Calculated properties

Task: estimate the r²SCAN+rVV10 result for the etch step (*O)Si(OH)3 + H2O(g) + NH3(g) → *OH + NH3(g) + Si(OH)4(g) (H2O breaking the last Si-O back bond, with NH3 as the proton's relay; once the site has reacted with 2 H2O) on hydroxylated (101) face of α-cristobalite (SiO$_2$) bearing 4.9 Q³ silanols per nm² (supercell cross-section 1.63 nm²) (remark: not checked against measurements).
Answer: total adsorption energy of the two co-adsorbed reactants (negative for exothermic adsorption) -1.34 eV, E(separated products) − E(separated reactants) 0.69 eV, reaction energy from separated reactants to adsorbed products -1.06 eV and total desorption energy of the two gaseous products 1.75 eV